corundum-type indium sulphide, -3% (11-20) biaxial strain | PBEsol+D3 | E_strained − E_unstrained: 14.01 meV per atom | mean in-plane normal stress in the tension-positive convention: -3.505 GPa
RuIn3 [P42/mnm], +0.8% uniaxial strain along [110] | vdW-DF | E_strained − E_unstrained: 0.493 meV per atom | axial stress under uniaxial loading (tensile positive): 0.812 GPa
In4AlP4As [#44], +3% (010) biaxial strain | r2SCAN+D3(BJ) | E_strained − E_unstrained: 19.29 meV per atom | mean in-plane normal stress in the tension-positive convention: 4.048 GPa
B-vanadia, biaxially strained by +4.5% in the (010) plane, cell otherwise fixed | PBEsol | E_strained − E_unstrained: 38.67 meV per atom | mean in-plane normal stress in the tension-positive convention: 12.04 GPa
MgHgGe2As4 [I-4], +2.4% uniaxial strain along [001] | r2SCAN | E_strained − E_unstrained: 2.139 meV per atom | axial stress under uniaxial loading (tensile positive): 1.177 GPa
ZnO [P63mc], -1% biaxial strain in the (11-20) plane | Tersoff (force field) | E_strained − E_unstrained: 0.861 meV per atom | mean in-plane normal stress in the tension-positive convention: -0.674 GPa
SrAsH [P21/m], +1.6% biaxial strain in the (010) plane, other dimensions held | r2SCAN | E_strained − E_unstrained: 2.901 meV per atom | mean in-plane normal stress in the tension-positive convention: 1.236 GPa
Pt3CuAl2 [#156], +1.2% (0001) biaxial strain | PET-MAD-S 1.6 (machine-learned potential) | E_strained − E_unstrained: 3.678 meV per atom | mean in-plane normal stress in the tension-positive convention: 3.285 GPa
double perovskite NaLa2TaO6, -2.4% (010) biaxial strain | SG4 | E_strained − E_unstrained: 8.896 meV per atom | mean in-plane normal stress in the tension-positive convention: -4.271 GPa
Ca3GeO [#74], biaxially strained by +2.25% in the (001) plane, cell otherwise fixed | r2SCAN+D3(BJ) | E_strained − E_unstrained: 10.21 meV per atom | mean in-plane normal stress in the tension-positive convention: 3.364 GPa
orthorhombic platinum monogermanide, -1.5% (001) biaxial strain | PET-OMat-S (machine-learned potential) | E_strained − E_unstrained: 4.695 meV per atom | mean in-plane normal stress in the tension-positive convention: -3.025 GPa
thortveitite (scandium disilicate) [#12], uniaxial strain ε = +1% along [001] | r2SCAN+D3(BJ)-ATM | E_strained − E_unstrained: 0.634 meV per atom | axial stress under uniaxial loading (tensile positive): 1.790 GPa
Ta3Nb3As3Sb2P [C2], -1.5% biaxial strain in the (001) plane | r2SCANh | E_strained − E_unstrained: 10.49 meV per atom | mean in-plane normal stress in the tension-positive convention: -6.333 GPa
CuGaCl4 [I-4], -1% biaxial strain in the (001) plane | PBEsol | E_strained − E_unstrained: 0.109 meV per atom | mean in-plane normal stress in the tension-positive convention: -0.064 GPa
MoNiAl2 [#225], biaxially strained by +3% in the (001) plane, cell otherwise fixed | r2SCAN (remark: doubtful) | E_strained − E_unstrained: 26.14 meV per atom
ordered Sc0.5Al0.5N [#123], biaxially strained by +1.6% in the (001) plane, cell otherwise fixed | N12 | E_strained − E_unstrained: 7.887 meV per atom | mean in-plane normal stress in the tension-positive convention: 8.099 GPa
Sc2InGaN4 [#10], +2.4% (001) biaxial strain | r2SCAN | E_strained − E_unstrained: 18.00 meV per atom | mean in-plane normal stress in the tension-positive convention: 10.49 GPa
β-digallium triselenide, +1.6% (001) biaxial strain | optB88-vdW | E_strained − E_unstrained: 2.750 meV per atom | mean in-plane normal stress in the tension-positive convention: 1.149 GPa
Ba2AuO2Cl [#166], +1% (11-20) biaxial strain | MACE-MPA-0 (machine-learned potential) | E_strained − E_unstrained: 0.948 meV per atom | mean in-plane normal stress in the tension-positive convention: 0.553 GPa
Rb2AuCl [#63], +2.4% [010] uniaxial strain, lateral dimensions fixed | TM | E_strained − E_unstrained: 1.618 meV per atom | axial stress under uniaxial loading (tensile positive): 0.629 GPa
ScGaAlN3 [P3m1], -1.5% biaxial strain in the (0001) plane | vdW-DF-C09 | E_strained − E_unstrained: 7.964 meV per atom | mean in-plane normal stress in the tension-positive convention: -9.029 GPa
In4GaP3Sb2 [#160], biaxially strained by +1.6% in the (11-20) plane, cell otherwise fixed | SOGGA | E_strained − E_unstrained: 5.595 meV per atom | mean in-plane normal stress in the tension-positive convention: 2.014 GPa
GaBP2 [#156], biaxially strained by +2.4% in the (10-10) plane, cell otherwise fixed | PBEsol | E_strained − E_unstrained: 15.47 meV per atom | mean in-plane normal stress in the tension-positive convention: 6.516 GPa
ordered Sc0.5Ga0.5N [#8], uniaxial strain ε = -1% along [010] | PBEsol | E_strained − E_unstrained: 0.751 meV per atom | axial stress under uniaxial loading (tensile positive): -1.964 GPa
Sc3Ti3Ru2Al4 [#139], +6.75% shear deformation between [100] and [001] | PET-MAD-S 1.6 (machine-learned potential) | E_strained − E_unstrained: 19.78 meV per atom | shear stress: 5.705 GPa
MgCdZn3S5 [#160], +2% (0001) biaxial strain | r2SCAN | E_strained − E_unstrained: 6.674 meV per atom | mean in-plane normal stress in the tension-positive convention: 2.454 GPa
Cu2SnCl6 [#146], -3% (0001) biaxial strain | r2SCAN+D3(BJ)-ATM+SOC | E_strained − E_unstrained: 9.456 meV per atom | mean in-plane normal stress in the tension-positive convention: -2.368 GPa
Ra2AsI [#166], uniaxial strain ε = -3% along [11-20] | PET-MAD-S 1.6 (machine-learned potential) | E_strained − E_unstrained: 3.257 meV per atom | axial stress under uniaxial loading (tensile positive): -0.652 GPa
Ga2Al3P4As [#44], +1.2% (010) biaxial strain | GFN1-xTB (tight binding) | E_strained − E_unstrained: 2.585 meV per atom | mean in-plane normal stress in the tension-positive convention: 1.551 GPa
Ba3In2O6 [I4/mmm], -2% biaxial strain in the (110) plane | r2SCAN | E_strained − E_unstrained: 9.051 meV per atom | mean in-plane normal stress in the tension-positive convention: -4.293 GPa
Ba2SrCl6 [#189], +1.5% shear deformation between [1-100] and [0001] | PBEsol | E_strained − E_unstrained: 0.378 meV per atom | shear stress: 0.303 GPa
ordered InP0.75Sb0.25 [#38], +0.75% (100) biaxial strain | SOGGA | E_strained − E_unstrained: 1.092 meV per atom | mean in-plane normal stress in the tension-positive convention: 0.862 GPa